When the gas-phase reaction MgCl(NHMe) → MgCl + NHMe is calculated with a collision-limit estimate on r²SCAN-D4//PBE0-D3(BJ) (remark: not checked against measurements), the log10 of the upper-bound first-order rate constant (s⁻¹) in the high-pressure limit at 200 °C is -12.9, the log10 of the upper-bound first-order rate constant (s⁻¹) in the high-pressure limit at 300 °C is -7.6 and the log10 of the upper-bound first-order rate constant (s⁻¹) in the high-pressure limit at 400 °C is -3.8.
We ran r²SCAN on a free-standing 0.82 nm diameter [001] nanowire of TiSi [Pnma] (18 atoms per repeat, as Ti9Si9) (remark: magnetic here, unlike the bulk, perhaps spuriously) and found that its mean change in bond length after relaxation, relative to the as-cut structure is 0.0 % and its max. NW cross-sectional width (nucleus to nucleus) is 7.4 Å.
We ran r²SCAN+rVV10 on In(NMe2)3 adsorbed on bare bixbyite In2O3(111) (associative (non-dissociative) adsorption at 0.56 nm⁻²) and found that its length of the shortest adsorbate-to-surface N-In bond is 2.36 Å, its length of the shortest adsorbate-to-surface In-O bond is 2.15 Å, its largest adsorption-induced change in In-N bond length is 0.116 Å, its largest adsorption-induced change in C-N bond length is 0.028 Å and its largest adsorption-induced change in C-H bond length is -0.016 Å.
We ran B3LYP-D4/C-PCM with 12 explicit outer waters on aqueous [VO(C6H5O2)(OH)(H2O)2]⁺ (octahedral, singlet, ligand bound by 1 phenolic O and 1 phenolic OH, protonated at coordinated phenolic O; ligand, in any protonation state: catecholate) and found that its mean bond length from V to the ligand's phenolic O is 1.862 Å, its mean bond length from V to the ligand's phenolic OH is 2.301 Å, its mean V=O distance is 1.578 Å, its mean V–O(hydroxo) distance is 1.773 Å, its d_avg(V–OH₂) is 2.045 Å and its no. of H-bonds donated to outer H₂O is 6.
When polar orthorhombic HfO2 (space group 29) with a cation-site Ce fraction of 6.25% (uniform cation-plane-crossing switching path through Pbcm (oxygen crosses), (001) film, ε_biax = -1%, one quasirandom Hf30Ce2O64 cell) is calculated with r²SCAN+rVV10 (remark: not checked against measurements), the energy barrier for polarization reversal is 157.5 meV per formula unit, the end-point energy difference of the switching path (final minus initial) at fixed dopant arrangement is -0.1 meV per formula unit and the P_s = ΔP/2 along the c axis is 68.9 μC/cm2.
We ran PBEsol on antipolar orthorhombic (Pbca) HfO2 with La on 6.25% of the cation sites, Ce on 3.12% of the cation sites and compensating vacancies on 1.56% of the O sites (stress-free, one quasi-random Hf29La2CeO63 cell) (remark: not checked against measurements) and found that its short lattice constant of the pseudocubic cell is 5.036 Å, its length of the middle pseudocubic axis is 5.113 Å and its length of the longest pseudocubic cell edge is 5.251 Å.
When the reaction O-H* + (O)2BCl* → (O)3B* + HCl (later ligand exchange; following O-H* + BCl3 → O-BCl2* + HCl and then O-H* + O-BCl2* → (O)2BCl* + HCl; the grafted B is bonded to two O of the surface) on amorphous SiO2 with 4.1 OH/nm² (1.45 nm² supercell) is calculated with HSE06-D3(BJ)//r²SCAN+rVV10 (remark: r2SCAN+rVV10 missed its lab check on barriers; may be largely strain; one patch of a glass that a learned potential made), the activation barrier from the start of the path is 1.92 eV and the reverse barrier from the adsorbed products is 0.57 eV.
We ran PBEsol on the Σ5 (210)[001] symmetric tilt grain boundary in rutile TiO2 (remark: not checked against measurements; may depend on the cell's size; a lower structure may exist) and found that its work of separation is 1.03 J/m^2.
We ran r²SCAN+rVV10 on rev-vdW-DF2 geometries on an ordered monolayer of the sulfonic acid C4H10O3S (R-SO3H → RSO3* + H*, R = butyl, H* on a surface anion) on bare monoclinic HfO2(-111) (remark: not checked against measurements; a small difference, which magnifies errors) and found that its grafting energy per additional molecule between grafting densities of 2.29 and 4.58 nm⁻² (negative = favourable) is -2.1 eV.
We ran RPBE//rev-vdW-DF2 on the reaction CH3CHOH* → CH2CHOH* + H* on Ir(111) and found that its reaction barrier measured from the adsorbed reactant is 0.77 eV.
When the reaction BCl2(OSiH3)(g) + e⁻ → BCl2⁺(g) + SiH3O(g) + 2e⁻ is calculated with ωB97M-V//ωB97X-D3(BJ) (remark: not checked against measurements), the thermochemical threshold at 0 K is 13.66 eV.
When the elementary step CO2* + * → CO* + O* on Pt(111) is calculated with harmonic transition-state theory on optB88-vdW//rev-vdW-DF2 (remark: the same calculation in rev-vdW-DF2 missed its lab check on barriers), the log10 of the rate constant of the forward reaction in s⁻¹ at 200 °C is -1.5, the log10 of the rate constant of the forward reaction in s⁻¹ at 300 °C is 0.6, the log10 of the rate constant of the forward reaction in s⁻¹ at 400 °C is 2.1, the log10 of the reverse rate coefficient in s⁻¹ per surface site at 300 °C, for unit coverages of the reacting species is 4.4 and the log10 of the reaction probability per incident gas molecule at 300 °C is -11.4.
We ran r²SCAN+rVV10 on a freestanding (001)-oriented ZrO2 thin film 6 cation layers thick, cut from the ferroelectric orthorhombic Pca2_1 phase (c as the polar axis, uptake of 3 H2O per surface plus transfer of 1 H⁺ from the positive to the negative surface, cell area 27 Å²) (remark: not checked against measurements; some molecules are loosely bound and turn easily; sensitive to the arrangement of H) and found that its vacuum level offset ΔE_vac (positive polar face minus negative polar face) is 0.89 eV.
When CF2/Ru(0001), clean surface (associative (non-dissociative) adsorption at 0.99 nm⁻²) is calculated with r²SCAN+rVV10, the net Bader charge of the adsorbate is -0.54 e and the work function change upon adsorption is 0.20 eV.
When a S-on-Si substitution (S_Si) in zinc-blende SiGe (ordered alloy, total magnetic moment 1 μB for q = +1 and 0 μB for q = 0) is calculated with HSE06 (remark: such values missed their lab check), the Franck–Condon relaxation energy in charge state +1 after a vertical transition from charge state 0 is 0.03 eV, the mean number of phonons emitted (Huang–Rhys factor) on relaxing in charge state +1 from the charge 0 geometry is 0.95, the effective harmonic phonon energy of the q = +1 potential energy curve in the +1/0 configuration coordinate diagram is 27 meV, the Franck–Condon relaxation energy in charge state 0 after a vertical transition from charge state +1 is 0.03 eV, the mean number of phonons emitted (Huang–Rhys factor) on relaxing in charge state 0 from the charge +1 geometry is 0.93 and the effective harmonic phonon energy of the q = 0 potential energy curve in the +1/0 configuration coordinate diagram is 27 meV.
When Et2O adsorbed on hydroxylated α-Al2O3(0001), with 15.3 bridging OH per nm² (associative (non-dissociative) adsorption at 0.73 nm⁻²) is calculated with r²SCAN+rVV10, the shortest H···O hydrogen-bond distance (surface O-H donor) is 1.94 Å, the largest adsorption-induced change in C-O bond length is 0.019 Å and the largest adsorption-induced change in C-H bond length is -0.011 Å.
When HCl/Re(0001), clean surface (associative (non-dissociative) adsorption at 0.95 nm⁻²) is calculated with r²SCAN+rVV10 (remark: this method missed its lab check; at best metastable, as a reacted form is lower in r2SCAN+rVV10), the adsorption energy, defined as E(adsorbate/surface) − E(surface) − E(free adsorbate) is -0.41 eV.
We ran RPBE//rev-vdW-DF2 on dissociation of adsorbed CH3C(CH2)OH into adsorbed CH3C(CH)OH and an adsorbed H atom on Si-terminated MnP-type RhSi(011) (axes b < a < c) and found that its reaction barrier measured from the adsorbed reactant is 0.59 eV and its transition-state energy referenced to the vapor-phase reactant is 0.33 eV.
When hexagonal Si3N4 [P6_3/m, No. 176] (structure type β-Si3N4, tensile axis ∥ [2-1-10], other σ_ij = 0) is calculated with r²SCAN, the transverse strain perpendicular to the loading direction and to [0001] at 1% tensile strain is -0.4 %, the transverse strain perpendicular to the loading direction and to [0001] at 2.5% tensile strain is -1.0 %, the transverse strain perpendicular to the loading direction and to [0001] at 5% tensile strain is -2.1 %, the transverse strain perpendicular to the loading direction and to [0001] at 7.5% tensile strain is -3.1 %, the transverse strain perpendicular to the loading direction and to [0001] at 10% tensile strain is -4.1 % and the transverse strain perpendicular to the loading direction and to [0001] at 12.5% tensile strain is -5.0 %.
When a Cl atom (in Cl3Hf; bonded to Hf, and to Zn of the surface; one of 2 alike) of the adsorbed product of the step O-H* + HfCl4 → O-HfCl3* + HCl on hydroxyl-covered wurtzite-type ZnO(0001) bearing 5.6 bridge-bonded OH groups per square nanometer (coverage 0.92 × 10¹⁴ cm⁻²) is calculated with r²SCAN ΔSCF on r²SCAN+rVV10 geometries (remark: not checked against measurements; the slab has an unscreened polarization field; the product may have lower forms), the Cl 2p3/2 CLS vs. Hf-bonded Cl in gas-phase HfCl4 is -4.16 eV, the ΔBE_initial(Cl 2p3/2) vs. Cl bonded to Hf in HfCl4(g) is -2.84 eV and the final-state term of ΔBE(Cl 2p3/2) vs. gas-phase HfCl4 (reference Cl bonded to Hf) is -1.32 eV.
We ran r²SCAN on the H2O/2OH defect from one additional water molecule in a-InGaZnO4 (3 K/ps quench) (charge 0, as two hydroxyls, with O bonded to In at 2.20 Å, In at 2.29 Å, In at 2.44 Å, and O bonded to Ga at 1.91 Å, Zn at 1.98 Å) (remark: a learned potential made the glass) and found that its largest harmonic vibrational wavenumber with only the defect atoms free to move is 3619 cm^-1 and its average Bader charge of those O atoms is -1.28 e.
We ran harmonic transition-state theory on RPBE//rev-vdW-DF2 on MoO(acac)(a) → MoO(a) + acac(a) on molybdenum(110) (acac: acetylacetonate) (remark: the barrier may be far too high, as the path may not begin at the reactant's lowest pose) and found that its log10 of the rate constant of the forward reaction in s⁻¹ at 200 °C is 1.2, its log10 of the rate constant of the forward reaction in s⁻¹ at 300 °C is 3.3, its log10 of the rate constant of the forward reaction in s⁻¹ at 400 °C is 4.7 and its log10 of the reverse rate coefficient in s⁻¹ per surface site at 300 °C, for unit coverages of the reacting species is 8.3.
We ran r²SCAN+rVV10 on the TaN/Zn0.67Mg0.33O/TaN stack in short circuit ((0001)-oriented wurtzite film, Ta-terminated (111) electrodes) (8 cation planes thick, ordered alloy with zigzag chains of the rarer cation, rock-salt TaN strained to fit the film, single domain, at the interface that the polarization points away from) (remark: not checked against measurements; an interface reacted) and found that its area-normalised count of contacts from film magnesium to electrode tantalum is 11.0 per nm², its length of the shortest contact between magnesium in the film and tantalum in the electrode is 3.12 Å and its mean separation of film Mg and electrode Ta atoms in contact across the interface is 3.25 Å.
We ran PBEsol on HSE06 geometries on a Zn-on-Ga substitution (Zn_Ga) in β-Ga2O3 [C2/m, No. 12] (charge +1, spin 1, on the Ga site with 4 O at a mean 1.84 Å, about Cs symmetry, nucleus: Ga with 4 O at 1.81 to 1.91 Å, 1.91 Å from the atom with the most spin, mean of 2 alike) and found that its C_Q(⁶⁹Ga) is 25.1 MHz and its net spin within the atom's Voronoi cell is -0.004 electrons.